ordered CdSn0.5Ge0.5N2 (space group I-4, No. 82), on the lattice of Zn2SnGeN4 | B3LYP | computed band gap: 2.16 eV
Rb2TeS2 (space group Cmc21, No. 36), +3% biaxial strain in the (001) plane, other dimensions held | DFT-LDA | computed band gap: 0.96 eV
TaNb2Si6 (space group C222, No. 21) | HSE06 hybrid DFT | computed band gap: 0.00 eV
NaAcSbH (space group P-6m2, No. 187), +2% uniaxial strain along [0001] | HSE06 hybrid DFT | computed band gap: 1.45 eV
fluorite-type PtSn2 | TPSS | computed band gap: 0.00 eV
GeSiC (space group P3m1, No. 156) | HSE12s+SOC | computed band gap: 0.00 eV
RaMgAsH (space group P3m1, No. 156) | DD-r²SCANH | computed band gap: 2.99 eV
CuInGeS4 (space group I-4, No. 82), +1% biaxial strain in the (100) plane | DD-RSH-CAM | computed band gap: 2.91 eV
CsLuScF7 (space group Amm2, No. 38) | HSE06 hybrid DFT | computed band gap: 8.32 eV
Ba2LaTaO6 (space group P21/c, No. 14) | DD-PBE0+SOC | computed band gap: 5.67 eV
Na2TiTeO6 (space group R3, No. 146) | r²SCAN+D3(BJ)-ATM | computed band gap: 3.26 eV
ordered Mg0.75Zn0.25O (space group P4/nmm, No. 129), -1.5% biaxial strain in the (001) plane | HSE06 hybrid DFT | computed band gap: 4.46 eV
RbKCaSnO4 (space group P2/m, No. 10), +3% biaxial strain in the (001) plane | r²SCAN+rVV10+SOC | computed band gap: 2.54 eV
SrRhGeSi2 (space group I4mm, No. 107) | HSE06 hybrid DFT | computed band gap: 0.00 eV
orthorhombic Ga2Se3 | HSE03 | computed band gap: 1.39 eV; vs observed: Ga2Se3 (β, Cc): band gap 1.96 eV (300 K, indirect, electroabsorption)
Ag2SnSeSTe (space group Cc, No. 9) | HSE06 hybrid DFT | computed band gap: 1.02 eV